At the HSE06 hybrid DFT level, CoPd2F9 (space group C2, #5) shows a computed VBM–CBM gap of 0.84 eV.
At the HSE06 hybrid DFT level, PbEuF7 (space group P21) shows a computed VBM–CBM gap of 5.02 eV.
According to r²SCAN+rVV10, BaUTe4 (space group C2/m) has a Bader volume averaged over Ba sites of 27.9 Å^3, a Bader volume averaged over U sites of 22.6 Å^3 and a Bader volume averaged over Te sites of 39.2 Å^3.
At the r2SCAN meta-GGA level, Sc5ZrIn6 (space group Immm) shows a Sc 3d orbital occupancy per atom of 1.9, a mean energy of the filled scandium 3d states measured from the Fermi level of -1.47 eV, a Zr 4d orbital occupancy per atom of 3.1, a mean energy of the filled zirconium 4d states measured from the Fermi level of -1.76 eV, an In 5s orbital occupancy per atom of 1.1 and a mean energy of the filled indium 5s states measured from the Fermi level of -6.00 eV.